Calculated properties

In experiments on unstrained MnTiO3 (R-3), the ordered moment is 4.6 μB (for Mn, neutron diffraction). PBE gives pyrophanite (MnTiO3) (R-3) (-4.5% biaxial strain in the (0001) plane) a largest local magnetic moment (spin contribution) of 3.708 Bohr magnetons.
PBE gives Li2CdMn3O8 (R-3m) (+1.5% biaxial strain in the (11-20) plane) a largest local magnetic moment (spin contribution) of 2.493 Bohr magnetons, a strain energy of 2.852 meV/atom and an average in-plane normal stress (+ tensile, − compressive) of 2.632 GPa.
PBE0 gives MnZnSe2 (P3m1) a largest local magnetic moment (spin contribution) of 4.492 Bohr magnetons.
HSEsol predicts that Ba2Mn2Bi2O (P6_3/mmc) (remark: not the ground state) has a largest local magnetic moment (spin contribution) of 3.840 Bohr magnetons.
Measurements on FeTaO4 (P42/mnm) find an ordered moment of 2.96 μB (for Fe, 77 K). r2SCAN gives FeTaO4 (P2/c) a largest local magnetic moment (spin contribution) of 4.148 Bohr magnetons and an energy per atom referenced to the P21/c structure of -40.49 meV/atom.
In the lab, unstrained KNiF3 (perovskite, Pm-3m) shows an ordered moment of 1.9 μB (for Ni, neutron diffraction). PBE predicts that cubic perovskite potassium nickel trifluoride (-2.4% uniaxial deformation along [110]) has a largest local magnetic moment (spin contribution) of 1.534 Bohr magnetons and a σ (uniaxial, tension positive) of -2.436 GPa.
PBE+U gives CsRbVF7 (Pmmn) a largest local magnetic moment (spin contribution) of 0.000 Bohr magnetons.
PBE+U gives Cs2NaVO4 (P2_1/m) a largest local magnetic moment (spin contribution) of 0.000 Bohr magnetons.